[HSE06 hybrid DFT] Cd₃Hg₂STe₄(010) slab (space group P1), film 6.7 angstroms in thickness: ionization energy = 5.68 eV
[SevenNet-l3i5 (machine-learned potential)] Y3Zn2Si4 (space group C2/m), neutral Y-on-Zn antisite, 27-atom cell, from the pure elements: defect formation enthalpy ΔH_f = 1.92 eV
[DFT-LDA] zinc hafnium oxide (Zn₂HfO₄) (space group Imma), V_Hf⁰ defect, 28-atom supercell, referenced to the pure elements (remark: doubtful: it includes the strain energy of another functional's geometry): defect formation enthalpy ΔH_f = 15.77 eV
[r2SCAN+rVV10] L12 Ni₃Pt, Nb_Pt defect, site fraction 1/8: N(E) within ~0.4 eV of E_F = 1.116 states/eV per atom, spin polarization P close to the Fermi level = -61.10 %, total spin magnetic moment of the cell = 17.95 Bohr magnetons, maximum site-projected spin moment = 0.808 Bohr magnetons
[r2SCAN meta-GGA] α-cristobalite SiO2 (space group P41212), Cd substituting for Si, 1 in 8: total spin magnetic moment of the cell = 2 Bohr magnetons, maximum site-projected spin moment = 0.493 Bohr magnetons
[r2SCAN+rVV10] potassium hexafluorobromate(V) (space group R-3m), (11-20) face, film 3.8 angstroms in thickness: surface energy per unit area = 0.18 J/m2
[DFT (PBEsol)] GeSbScTe₄ (space group Cm), Sn_Ge defect (site 1 of 2), dopant: Sn, 12.5%: computed HOMO-LUMO gap = 0.158 eV
[vdW-DF2] cadmium mercury selenide (Cd₆HgSe₇) (space group R3m), Mg_Cd defect (site 4 of 6), site fraction 1/18 (remark: doubtful: it includes the strain energy of another functional's geometry): ΔE_sub = -1.67 eV
[HSE06 hybrid DFT] Al₃Co₃Li₃Nb₂V (space group Cc): electron effective mass m* = 1.75 m_0
[PET-MAD-S 1.6 (machine-learned potential)] Al₅As₅InSb (space group Pm): mean atomic volume = 24.8 Å^3/atom
[HSE06 hybrid DFT] sodium manganese tin selenide (Na₂MnSnSe₄) (space group P-4), Na_Mn⁰ defect, 32-site supercell: computed max. energy gap near E_F = 1.384 eV, computed HOMO-LUMO gap = 0.822 eV, total spin magnetic moment of the cell = 4 Bohr magnetons, maximum site-projected spin moment = 4.494 Bohr magnetons
[r2SCAN meta-GGA] Zr-Cu compound ZrCu₃ (space group P6₃/mmc), (10-10) face, film 9.7 angstroms in thickness: N(E) within ~0.2 eV of E_F = 0.521 states/eV per atom
[DFT (PBEsol)] Zr-Fe compound Zr₃Fe (space group Cmcm), (100) face, film 4.9 angstroms in thickness: N(E) within ~0.2 eV of E_F = 1.175 states/eV per atom, spin polarization P close to the Fermi level = -23.05 %, maximum site-projected spin moment = 1.579 Bohr magnetons
[vdW-DF-cx+U] gadolinium iron boride (GdFe₂B₂) (space group I4/mmm), (100) face, film 7.2 angstroms in thickness: N(E) within ~0.2 eV of E_F = 0.660 states/eV per atom, spin polarization P close to the Fermi level = -28.74 %, maximum site-projected spin moment = 6.900 Bohr magnetons
[DFT (PBEsol)] hafnium zirconium ruthenium sulfide (HfZr₅RuS) (space group P1): mean atomic volume = 20.2 Å^3/atom
[r2SCAN meta-GGA] AsAuTe (space group C2/m): cell length a = 12.33 Å, lattice parameter b = 6.017 Å, unit cell dimension c = 4.101 Å, mass density = 8.949 g/cc, average nearest-neighbour interatomic distance = 2.569 Å, β (conventional cell) = 103.0 deg
[r2SCAN+SOC] Sr-Ca-Mg-Au compound SrCa₂MgAu₄ (space group R-3m): N(E) within ~0.4 eV of E_F = 0.465 states/eV per atom
[v2-sregTM] FePt2Au (space group P4/mmm): N(E) within ~0.2 eV of E_F = 0.617 states/eV per atom, average v_F = 5.640 10⁵ m/s, spin polarization P close to the Fermi level = -40.60 %, maximum site-projected spin moment = 3.056 Bohr magnetons
[PBEsol+D3(BJ)] S₄Se₂Sn₃, two-dimensional structure: E_vac − E_CBM = 5.22 eV
[HSE12s] Mo₃S₇TaTe (space group P3m1), P_S defect (site 1 of 7), site fraction 1/28: N(E) within ~0.4 eV of E_F = 0.184 states/eV per atom
[r2SCAN meta-GGA] Zr-Pd-Ni-In compound Zr₂PdNi₃In₂ (space group P-4m2), V_Ni⁰ defect (site 3 of 3), 32-atom supercell, referenced to the pure elements: defect formation enthalpy ΔH_f = 0.52 eV
[optPBE-vdW] Au-Ag-Zn compound Au₃AgZn₄ (space group R-3m), (11-20) face, film 4.4 angstroms in thickness: E_vac − E_F = 4.72 eV
[r2SCAN meta-GGA] TiMnSb (space group P4/nmm), (100) surface, 4.1 Å film: computed energy gap = 0.00 eV
[HSE06 hybrid DFT] silver tetrathioarsenate (space group I-42m): computed max. energy gap near E_F = 1.603 eV, computed HOMO-LUMO gap = 1.603 eV
[r2SCAN meta-GGA] CGeSi₂(110) slab (space group Fmm2), film 9.7 angstroms in thickness: E_vac − E_CBM = 4.45 eV
[r2SCAN meta-GGA] Ni-Au-In compound Ni₂AuIn (space group P6mm), (10-10) face, film 14.6 angstroms in thickness: N(E) within ~0.2 eV of E_F = 0.662 states/eV per atom
[PBEsol+D3(BJ)] dipotassium peroxide(110) slab (space group Cmce), film 7.2 angstroms in thickness: E_vac − E_CBM = 0.98 eV
[r2SCAN meta-GGA] barium palladium phosphide (Ba₈Pd₃P) (space group R-3m), Se_P defect, site fraction 1/4: ΔE_sub = -1.50 eV
[optB88-vdW] NbIr2Rh (space group P4/mmm): N(E) within ~0.4 eV of E_F = 0.505 states/eV per atom, polycrystalline shear modulus in the Voigt-Reuss-Hill approximation = 180.2 GPa, Young's modulus (Voigt–Reuss–Hill average) = 449.1 GPa, elastic constant C11 = 481.8 GPa, elastic constant C12 = 191.6 GPa, elastic constant C13 = 208.8 GPa
[r2SCAN meta-GGA] GeNiPt₅Si₂ (space group C2), Si_Ge⁰ defect, 36-atom supercell, referenced to the pure elements: defect formation enthalpy ΔH_f = -0.86 eV
[HSE06 hybrid DFT] Sc-Ru-Ir compound Sc₆RuIr₄ (space group Immm): computed energy gap = 0.00 eV
[DFT-LDA] Nb-Mo compound Nb₂Mo₃ (space group R-3m) (remark: doubtful: it includes the strain energy of another functional's geometry): formation energy from the elements = -0.09 eV/atom